{"formula": "bare monoclinic HfO2(-111)", "case": "ordered monolayer of the phosphonic acid C10H6F17O3P (R-PO(OH)2 → RPO3H* + H*, R = 1H,1H,2H,2H-perfluorodecyl, H* on a surface anion)", "xc": "rev-vdW-DF2", "remark": "not checked against measurements; a small difference, which magnifies errors; at one density or more, protons moved, so the layer isn't quite the equation's product", "reaction energy per added molecule (on going from 2.29 to 3.44 per nm², negative if favourable) [eV]": -2.5}
{"formula": "bare W(110)", "case": "inhibitor layer of butylsilane (bound by SiH3(nBu) → SiC4H11* + ½ H2), 1.48 nm² cell", "xc": "RPBE//r2SCAN+rVV10", "remark": "r2SCAN+rVV10 missed its lab check on layers' densities and losses; a denser layer of further products may form", "reaction energy per added molecule (from 4 to 4.7 per nm²) [eV]": 0.27}
{"formula": "bare Cu(111)", "case": "ordered monolayer of the carboxylic acid C7HF5O2 (R-COOH → RCOO* + ½ H2, R = pentafluorophenyl)", "xc": "rev-vdW-DF2", "remark": "not checked against measurements; a small difference, which magnifies errors", "reaction energy per added molecule (on going from 2.60 to 3.04 per nm², negative if favourable) [eV]": -1.7, "reaction energy per added molecule (on going from 3.04 to 3.64 per nm², negative if favourable) [eV]": -1.5}
{"formula": "bare α-Al2O3(0001)", "case": "ordered monolayer of the amine C6H7N (R-NH2 → RNH2*, R = phenyl)", "xc": "r2SCAN+rVV10 on rev-vdW-DF2 geometries", "remark": "not checked against measurements; a small difference, which magnifies errors", "reaction energy per added molecule (on going from 2.56 to 3.41 per nm², negative if favourable) [eV]": -1.8, "reaction energy per added molecule (on going from 3.41 to 5.11 per nm², negative if favourable) [eV]": -0.7}
{"formula": "(101) surface of α-cristobalite SiO2 with a single-silanol density of 4.9 nm⁻²", "case": "ordered monolayer of the silanetriol C8H20O3Si (O-H* + R-Si(OH)3 → O-Si(OH)2R* + H2O, R = octyl)", "xc": "rev-vdW-DF2", "remark": "not checked against measurements; the silanes aren't cross-linked; a small difference, which magnifies errors", "reaction energy per added molecule (on going from 2.45 to 4.90 per nm², negative if favourable) [eV]": -1.2}
{"formula": "bare Mo(110)", "case": "inhibitor layer of methanethiol (bound by MeSH → CH3S* + ½ H2), 1.54 nm² cell", "xc": "r2SCAN+rVV10", "remark": "this method missed its lab check on layers' densities and losses; its electronic state is in doubt", "reaction energy per added molecule (from 5.2 to 6.5 per nm²) [eV]": -1.87, "reaction energy per added molecule (from 6.5 to 7.2 per nm²) [eV]": -1.48, "reaction energy per added molecule (from 7.2 to 7.8 per nm²) [eV]": -1.24, "reaction energy per added molecule (from 7.8 to 8.5 per nm²) [eV]": 0.12}
{"formula": "Ru (0001), bare", "case": "inhibitor layer of CF3C2H4SH (bound by CF3C2H4SH → C3H4SF3* + ½ H2), 1.57 nm² cell", "xc": "optB88-vdW//r2SCAN+rVV10", "remark": "r2SCAN+rVV10 missed its lab check on layers' densities and losses", "reaction energy per added molecule (from 3.8 to 4.4 per nm²) [eV]": -2.29, "reaction energy per added molecule (from 4.4 to 5.1 per nm²) [eV]": -1.34, "reaction energy per added molecule (from 5.1 to 5.7 per nm²) [eV]": -1.32, "reaction energy per added molecule (from 5.7 to 6.3 per nm²) [eV]": 1.22}